First-principles data

hydroxylated (101) face of α-cristobalite SiO2 with 4.9 OH nm⁻² present as single silanols, band of the bend of OH bonded to Si (mixed with the Si-O stretch of OH bonded to Si; one mode per cell) at the reacting site before the step O-Hf(OMe)3* + H2S → O-Hf(OMe)2(SH)* + MeOH (earlier: Hf(OMe)4 monomer binds at O-H and loses OMe as MeOH), slab model with a cell area of 1.6 nm² / r2SCAN+rVV10 (remark: such values missed their lab check in r2SCAN+rVV10) / harmonic frequency: 900 1/cm